* amorphous phase of In-Ga-Zn-O with 5:1:6 cation stoichiometry, O atom (bonded to 2 In, 1 Ga and 1 Zn; 3.44 Å from the defect) at interstitial H (charge -1; as a hydroxyl; nearest metals Zn at 2.4 Å, Zn at 2.4 Å, Zn at 2.4 Å, Ga at 2.6 Å and In at 2.7 Å): r²SCAN (remark: such values missed their lab check; a learned potential made the glass; it may ionize in a larger cell; metals trap two of the electrons, and in HSE06 such forms are almost never as stable as charge +1; includes a lasting rearrangement of the glass; the sign means little, as η is near 1) ¹⁷O quadrupolar coupling constant C_Q -1.83 MHz, asymmetry parameter η of the electric field gradient tensor 0.98
* F_O-doped rutile-type GeO2 (P42/mnm) at 2.08% O-site occupancy (1.5×10^21 cm^-3), neutral dopants arranged periodically, fixed undoped r2SCAN cell, without spin-orbit interaction: LAK on r2SCAN geometries (remark: not checked against measurements) EF − EC 1.236 eV
* (-111) surface of monoclinic HfO2, originally clean, then Cl-substituted (O replaced by 2 Cl, 5.3 per nm²), recoil ejection of HfCl3 from the surface, center-of-mass impulse on HfCl3 along the outward normal, with its Hf atom 1.59 Å below the highest atom and 3 Hf-Cl bonds to the substrate, cell area 1.31 nm², T = 0 K: r2SCAN molecular dynamics (remark: not checked against measurements; may be off, as the trajectory didn't conserve energy well) residual outward E_trans of escaped HfCl4 (est., E_recoil = 1.694 eV) 0.05 eV
* diamond (C), Ni substitutional (Ni_{C}), charge -2, spin 1, about C3v symmetry, nucleus: Ni with 4 C at 1.77 to 1.78 Å, part of the defect and with the most spin: PBEsol on HSE06 geometries (remark: transition-metal guests' couplings missed their lab check; the orbital term is left out, and may be large) ⁶¹Ni anisotropic hyperfine interaction constant b (A∥ = a + 2b) 24.1 MHz
* p(2×1)-O/Mo(110) (0.5 ML, threefold hollow), C atom (in C3H8N; bonded to 3 H and C) of reacted Zr(NEtMe)4 (split into C9H24N3Zr (on Mo and O) and C3H8N (on Mo)), areal coverage of 0.55 per square nanometer: PBEsol ΔSCF on r2SCAN+rVV10 geometries (remark: its lab check passed, but had no case like this; other products may be lower) binding energy of the C 1s photoemission line (zero at the Fermi level, calibrated using one measured line) 284.69 eV
* reaction SiClN(CH3)2(a) → SiN(CH3)2(a) + Cl(a) on RhSi(011) in the MnP structure with Si termination (axes b < a < c): harmonic transition-state theory on optB88-vdW//rev-vdW-DF2 (remark: the same calculation in rev-vdW-DF2 missed its lab check on barriers) log10 of the rate constant of the forward reaction in s⁻¹ at 200 °C 6.7, log10 of the rate constant of the forward reaction in s⁻¹ at 300 °C 7.7, log10 of the rate constant of the forward reaction in s⁻¹ at 400 °C 8.5, log10 of the reverse rate coefficient in s⁻¹ per surface site at 300 °C, for unit coverages of the reacting species 9.6
* gaseous Mo(NtBu)(OH)2, name: (tert-butylimido)dihydroxomolybdenum: G0W0@ωB97X-D3(BJ)//ωB97X-D3(BJ) (remark: not checked against measurements; a ground state's spin is unsure) IE of occupied level 1, numbered from the top with degenerate levels merged 6.8 eV, IE of occupied level 2, numbered from the top with degenerate levels merged 10.0 eV, IE of occupied level 3, numbered from the top with degenerate levels merged 11.8 eV, IE of occupied level 4, numbered from the top with degenerate levels merged 12.0 eV, IE of occupied level 5, numbered from the top with degenerate levels merged 12.4 eV, IE of occupied level 6, numbered from the top with degenerate levels merged 12.5 eV
* MgZn7Se8 [F-43m, cubic], Ta on the Zn site (Ta_{Zn}), ordered alloy, Wyckoff 4b, NN: 4 Se, d_avg = 2.47 Å, growth limit of lowest defect formation energy, Δμ(Ta) = -0.07 eV, Δμ(Zn) = -0.24 eV vs. elements: r2SCAN with HSE06 band edges (remark: not checked against measurements) ΔEf(q = +2) with the Fermi energy at the VBM -0.21 eV, ΔEf(q = +1) with the Fermi energy at the VBM 0.72 eV, formation energy with the Fermi level at midgap 1.97 eV
* pristine AlN (10-10) facet, F atom (in C5H2F5O2; bonded to C; one of 4 alike) of reacted hexafluoroacetylacetone (enol) (split into C5H2F5O2 (on Al and N) and F (on Al)), areal coverage of 1.08 per square nanometer: HSE06 ΔSCF on r2SCAN+rVV10 geometries (remark: not checked against measurements; other products may be lower) ΔEB(F 1s) vs. F bonded to C in gas-phase Hhfac, mean of 6 alike atoms -1.15 eV
* amorphous InGaZnO4 of low density (5.53 g/cm³), O atom (neighbours Ga at 1.84 Å (which has 4 O), In at 2.10 Å (4 O), In at 2.14 Å (4 O); 3.48 Å from the defect) at an O vacancy (charge 0; the missing O was bonded to 3 In and 1 Zn; nearest metals In at 1.7 Å, Zn at 2.0 Å, In at 2.5 Å, In at 2.9 Å and In at 2.9 Å), 1 eV broadening, energy scale calibrated to ZnO's measured peak: r2SCAN with half a core hole (remark: not checked against measurements; a learned potential made the glass) O K-edge absorption intensity at the top of peak 1 of 3 (as a cross section) 1.21 Mb, σ_abs at O K-edge peak 2 of 3 0.72 Mb, oxygen K-edge X-ray absorption cross section at peak 3 of 3 0.50 Mb
* β-Si3N4(0001) with 6.0 NH2 and 6.0 NH per nm², etch step (*N)2(*NH)Si(NH2) + HF(g) + NH3(g) → (*N)(*NH)SiF(NH2) + *NH + NH3(g) (HF breaking the Si-N back bond (to *N), with NH3 as the proton's relay), 1.50 nm² cell: r2SCAN+rVV10 d(Si–F) of the new bond in the product 1.64 Å, d(N–H) of the new bond in the product 1.00 Å
* InAl3P4 [P-43m, cubic], Ir on the Al site (Ir_{Al}), ordered alloy: DD-RSH-CAM (remark: a charge may not be stable) lowest stable net charge -2 e